harmonic transition-state theory on r2SCAN+rVV10//rev-vdW-DF2 gives the reaction MoH2Cp2* → MoHCp2* + H* on Mo(321) (remark: the same calculation in rev-vdW-DF2 missed its lab check on barriers; an adsorbate's ring lies on the surface, and has nearly left its metal; the barrier may be too low, as DFT didn't follow the whole path; it probably has a faster way to split) a log10 of the forward rate constant in s⁻¹ (200 °C) of 13.0, a log10 of the forward rate constant in s⁻¹ (300 °C) of 13.0, a log10 of the forward rate constant in s⁻¹ (400 °C) of 13.0 and a log10 of the backward rate constant in s⁻¹ (300 °C, per site at unit coverages) of 1.8.
PBEsol predicts that the band of the O-H stretch of hydrogen-bonded OH bonded to two Zn (one mode per cell) at the reacting site after the step O-H* + WF6 → O-WF5* + HF on amorphous InGaZnO4 with 6.9 OH/nm² (cell area 1.2 nm²) (remark: not checked against measurements; one small patch, and a learned potential made the glass; the product may have lower forms) has an infrared intensity (per cell, field normal to the surface) of 110 km/mol.
r2SCAN+rVV10 gives a 2-atom Au cluster on W(110), with half a layer of O in threefold hollows (2×1) (lowest form found, unreacted with the surface) (remark: this method missed its lab check) a binding energy per atom against isolated adatoms (positive if bound) of 0.08 eV, an energy to detach one atom as an isolated adatom of 0.16 eV, an energy per atom relative to the bulk metal of 0.25 eV and a binding energy per atom against free atoms (positive if bound) of 3.57 eV.
LC-ωPBE-D3(BJ)/SMD//B3LYP-D4 predicts that Si4O6 cage with one SiF-O corner and H on the rest + H3PO4 (aq), Si-O bond cleavage (model of SiO2) (3 added explicit waters, c(etchant) = 1 mol/L, along the associative path) (remark: this method missed its lab check) has a Gibbs energy of the first intermediate relative to the separated reactants (adduct, 25 °C) of 11.3 kJ/mol.
HSE06 on r2SCAN geometries predicts that a Ga atom (bonded to 4 O; 2.83 Å from the defect) at interstitial H (charge -1; as H on metal; nearest metals Ga at 1.6 Å, Ga at 2.6 Å, Ga at 2.7 Å, Ga at 2.8 Å and Zn at 2.9 Å) in amorphous Ga-Zn oxide (Ga:Zn = 5:1) (remark: such values missed their lab check; a learned potential made the glass; usually not the lowest form at this charge) has a quadrupole coupling C_Q of ⁷¹Ga of 5.5 MHz.
r2SCAN gives an O atom (neighbours Zn at 1.90 Å (which has 4 O), Zn at 2.01 Å (5 O), In at 2.06 Å (5 O); 3.16 Å from the defect) at an O vacancy holding one H (charge -1; as H on metal; the missing O was bonded to 3 In and 1 Zn; nearest metals Zn at 1.7 Å, In at 1.9 Å, In at 2.7 Å, Zn at 3.1 Å and In at 3.2 Å) in amorphous In-Ga-Zn oxide (In:Ga:Zn = 5:1:6) (remark: not checked against measurements; a learned potential made the glass; metals trap two of the electrons, and in HSE06 such forms are almost never as stable as charge +1; without the cell's charged background, about 0.2 eV higher per unit of positive charge; with the core hole its sign may differ) an initial-state O 1s binding-energy shift (relative to its element's mean in the defect-free film) of -0.91 eV and an initial-state O 1s binding-energy shift (relative to the same atom without the defect) of -0.76 eV.
HSE06 gives Bi on the Ti site (Bi_{Ti}) in anatase (titania) (charge 0, spin 1/2, about D2d symmetry, nucleus: Ti with 6 O at 1.89 to 2.04 Å, 3.85 Å from the atom with the most spin, mean of 4 alike) (remark: this charge is never the stable one) a principal ⁴⁷Ti hyperfine value (smallest in size) of 0.35 MHz, a principal ⁴⁷Ti hyperfine value (middle in size) of -0.49 MHz, a principal ⁴⁷Ti hyperfine value (largest in size) of 1.22 MHz and a core-polarization part of the isotropic ⁴⁷Ti hyperfine coupling of 1.19 MHz.
RPBE on r2SCAN geometries predicts that Be on the N site (Be_{N}) in hexagonal VN (vanadium mononitride) (space group P-6m2, no. 187) (remark: not checked against measurements; a structure wasn't relaxed in its final electronic state) has a solution energy (against bulk Be and N2) of 5.69 eV.
B3LYP-D4/C-PCM gives the transition state in the aqueous cleavage of the Si-O bond of Si(C(CH3)3)(CH3)2-OSiH3 (a cluster model of a silylated oxide or low-k film) by acid hydrolysis with H3O⁺ (3 further explicit waters, etchant at 1 mol/L, direct path with no adduct; at this point: Si-O forms, Si-O breaks and H transfer) a Si-O distance (bond to the leaving group) of 1.904 Å, a magnitude of the imaginary frequency of 102 cm-1, a Si-O distance (forming bond) of 2.317 Å and an angle between the forming bond and the bond to the leaving group of 168 degrees.
rev-vdW-DF2 predicts that the reaction Rh(EtCp)(chd)* → Rh(cyclo[C(CHCH3)CHCHCHCH])(chd)* + H* on Rh(211) (chd: 1,3-cyclohexadiene) (remark: this method missed its lab check; an adsorbate's ring lies on the surface, and has nearly left its metal) has an activation barrier from the adsorbed reactant of 0.74 eV.
HISS gives interstitial O near the interface of amorphous HfO2 on amorphous InGa3Zn2O8 (3.1 Å into the amorphous HfO2 from interface 1, bonded to 1 Hf + 2 O at charge +2, bonded to 4 Hf at charge -2) (remark: one site in one model; the defect moves or rebonds away from this site; the same calculation in HSE06 missed its lab check) a transition level above valence band of amorphous InGa3Zn2O8 (+1/0) of 2.30 eV.
r2SCAN predicts that interstitial H near the interface of pseudomorphic Ge on Si(001) (bonded to 2 Ge (charge +1) or 1 Ge (charge -1), 7.3 Å into Ge from interface 1) (remark: one site in one model; shallow levels aren't counted) has a stable charge across the gap of Ge of -1 e.
optB86b-vdW on r2SCAN geometries predicts that Os migration by the vacancy mechanism in NbAl3 (space group I4/mmm) (on Al's site, paired with a vacancy of Al) (remark: the same calculation in r2SCAN missed its lab check) has an activation energy of diffusion at a fixed vacancy concentration of 1.09 eV.
r2SCAN predicts that an O atom (bonded to 2 In and 1 Ga; 2.94 Å from the defect) at an O vacancy holding one H (charge -1; as H on metal; the missing O was bonded to 3 In and 1 Zn; nearest metals In at 2.0 Å, Zn at 2.4 Å, In at 2.4 Å, In at 2.5 Å and Zn at 2.9 Å) in amorphous In-Ga-Zn oxide (In:Ga:Zn = 2:1:3) (remark: not checked against measurements; a learned potential made the glass; metals trap two of the electrons, and in HSE06 such forms are almost never as stable as charge +1; includes a lasting rearrangement of the glass; without the cell's charged background, about 0.2 eV higher per unit of positive charge; with the core hole its sign may differ) has an initial-state O 1s binding-energy shift (relative to its element's mean in the defect-free film) of -0.21 eV and an initial-state O 1s binding-energy shift (relative to the same atom without the defect) of -0.27 eV.
HSE06 predicts that Hf on La's site next to N on O's site in hexagonal La2O3 (space group P-3m1) (in its lowest form at each charge) (remark: not checked against measurements) has a relaxation volume (charge -1, Fermi level at the valence band top) of -1.1 Å³ and a relaxation volume (charge -1, Fermi level at the conduction band bottom) of -2.0 Å³.
ωB97X-D3(BJ) gives the reactant complex of the gas-phase ligand exchange MoOCl3 + Al(C2H5)3 → MoO(C2H5)Cl2 + Al(C2H5)2Cl (doublet) a net spin population on the first reactant's atoms of 1.00.
r2SCAN gives a Ga atom (bonded to 4 O at 1.83 to 1.87 Å) (the higher in coupling of 2 such) in amorphous Ga2O3 (defect-free, quenched sample 6) (remark: such values missed their lab check; a learned potential made the glass) a quadrupole coupling C_Q of ⁷¹Ga of -12.2 MHz and a field-gradient asymmetry η of 0.52.
r2SCAN ΔSCF on HSE06 geometries gives an O atom (bonded to 2 Si at 1.65 to 1.66 Å with an angle of 144°; 5.8 Å from the defect's centre; 0.1 Å into the Si0.75Ge0.25 from the Si0.75Ge0.25/SiO2 interface at the channel's upper face) at interstitial H (charge 0; spin moment 1 μB; 1.4 Å into the amorphous SiO2 from the Si0.75Ge0.25/SiO2 interface at the channel's upper face) in a stack of HfO2/SiO2 gate stack on Si0.75Ge0.25(001) biaxially strained to Si (remark: atoms' shifts narrowly missed their lab check; one small model of the interface; the alloy is an ordered stand-in; the mean of any spin-split line) a core-level O 1s binding-energy shift (relative to the same atom without the defect) of -0.02 eV.
BEEF-vdW on rescaled rev-vdW-DF2 geometries predicts that inward diffusion of O at the Si-terminated C49-TiSi2(021) surface (axes a < c < b, 1.2 O atoms/nm², from its most stable site up to 2.37 Å deep to that 2.37 to 4.73 Å deep) (remark: not checked against measurements; the real surface would probably be partly covered by its own adatoms; metastable, as a structure with a displaced host atom lies lower) has an overall barrier (without zero-point energy) of 1.07 eV.
r2SCAN predicts that Be_Ga at a c-type screw threading dislocation in hexagonal GaN (gallium(III) nitride) (space group P63mc, no. 186) (pure screw, b = [0001] along its own line, minimum-energy core found, single defect in a cell 10.4 Å long along the line) (remark: this method missed its lab check in Si; the core shifts or is rebuilt, so it depends on the defects' spacing) has a binding energy to the dislocation (positive if they attract, Fermi level 1.02 eV above the valence band) of 1.87 eV and a binding energy to the dislocation (positive if they attract, Fermi level 2.25 eV above the valence band) of 1.16 eV.
transition-state theory on PBEsol gives a single Ti adatom at a B step (with a triangular microfacet) of Ti(0001) (remark: the same calculation in r2SCAN+rVV10 missed its lab check on barriers; the program warned about an electronic state; functionals disagree on its spin) a rate per path of hopping along the step's foot (25 °C) of 9.4e+06 s⁻¹, a rate per path of hopping along the step's foot (100 °C) of 1.2e+08 s⁻¹, a rate per path of hopping along the step's foot (250 °C) of 2e+09 s⁻¹ and a rate per path of hopping along the step's foot (400 °C) of 1e+10 s⁻¹.
transition-state theory on r2SCAN+rVV10 with PBEsol's prefactor predicts that a single Al adatom on Al(111) with a 3:1 Al:Cr mixed surface layer (remark: not checked against measurements; the added element's arrangement is assumed; only a scale, as the barrier is under 3 kT) has a rate per path of hopping in the easiest direction (250 °C) of 5.1e+10 s⁻¹ and a rate per path of hopping in the easiest direction (400 °C) of 9.7e+10 s⁻¹.
r2SCAN+rVV10 gives the reaction Si-O + H2 → Si-H + H-O of one molecule with one Si-O bond in densified vitreous SiO2 (at the transition state of one 1.65-Å bond, selected as giving a low product energy, whose attacked Si carries 4 O and whose leaving O carries 2 Si set at 124° to the bond) (remark: the glass is a bond-switching model) a Bader charge of the attacked Si of 3.20 e, a Bader charge of the leaving O of -1.53 e, a Bader charge of the molecule's attacking H of -0.52 e and a Bader charge of the transferred H of 0.46 e.
PBEsol ΔSCF on r2SCAN+rVV10 geometries gives a surface O atom (bonded to 2 Al, and to Al of the adsorbate; accepting an H bond from O; level with the adsorbate-free surface's top heavy atom) beside the adsorbed product of the step O-AlMe(OiPr)* + H2O2 → O-Al(OMe)(OiPr)* + H2O (earlier: AlMe2(OiPr) monomer binds at O-H and loses Me as CH4) on hydroxylated α-Al2O3(0001), with 15.3 bridging OH per nm² (coverage 0.73 per nm²) (remark: its lab check passed, but had no case like this; the product may have lower forms) a core-level O 1s binding energy (from the vacuum level of the adsorbate-free surface, calibrated to one measured line) of 534.03 eV and a core-level O 1s binding-energy shift (relative to the substrate's own line) of -0.31 eV.